DFT results

| crystal | symmetry | system | functional | remark | metastable (+4/+5) defect level above the top of the valence band [eV] | metastable (+4/+5) defect level below the bottom of the conduction band [eV] |
|---|---|---|---|---|---|---|
| monoclinic hafnia | P21/c, No. 14 | tin–nitrogen complex (Sn_Hf–N_i) | hybrid DFT (HSE06) | Sn_Hf–N_i(+5) may not be converged | 0.34 | 5.34 |